Computed values

Compound  System  Theory  Remark  Result
CH3 adlayer on Al-terminated NiAl(100)  slab area 1.0 × 10⁻¹⁴ cm² per cell  optB88-vdW//rev-vdW-DF2  not checked against measurements  mean adsorption energy (per adsorbate, negative for favorable adsorption) at a surface density of 1.0 nm⁻² -2.72 eV; mean adsorption energy (per adsorbate, negative for favorable adsorption) at a surface density of 6.0 nm⁻² -2.66 eV; mean adsorption energy (per adsorbate, negative for favorable adsorption) at a surface density of 7.0 nm⁻² -2.61 eV; mean adsorption energy (per adsorbate, negative for favorable adsorption) at a surface density of 8.0 nm⁻² -2.56 eV; mean adsorption energy (per adsorbate, negative for favorable adsorption) at a surface density of 9.0 nm⁻² -2.49 eV; mean adsorption energy (per adsorbate, negative for favorable adsorption) at a surface density of 10.0 nm⁻² -2.30 eV
an adlayer of CO on Ir(100)  1.19 nm² cell  RPBE//rev-vdW-DF2  the surface itself rearranges; a forced packing, past saturation  mean adsorption energy (per adsorbate, negative for favorable adsorption) at a surface density of 18.5 nm⁻² 0.05 eV
NO overlayer on Al-terminated D023-ZrAl3(110)  slab area 1.47 × 10⁻¹⁴ cm² per cell  rev-vdW-DF2  not checked against measurements; the surface itself rearranges; at best metastable in rev-vdW-DF2; lies above a mixture of thinner and denser layers in rev-vdW-DF2  mean adsorption energy (per adsorbate, negative for favorable adsorption) at a surface density of 6.8 nm⁻² -2.61 eV
an adlayer of NO on Si/Ti-terminated Ti5Si3(0001)  1.44 nm² cell  r2SCAN+rVV10//rev-vdW-DF2  not checked against measurements; run without spin, with rev-vdW-DF2's change with spin added; the program warned about an electronic state  mean adsorption energy (per adsorbate, negative for favorable adsorption) at a surface density of 0.7 nm⁻² -4.82 eV; mean adsorption energy (per adsorbate, negative for favorable adsorption) at a surface density of 1.4 nm⁻² -4.82 eV; mean adsorption energy (per adsorbate, negative for favorable adsorption) at a surface density of 4.2 nm⁻² -3.68 eV; mean adsorption energy (per adsorbate, negative for favorable adsorption) at a surface density of 5.6 nm⁻² -3.37 eV; mean adsorption energy (per adsorbate, negative for favorable adsorption) at a surface density of 6.9 nm⁻² -3.15 eV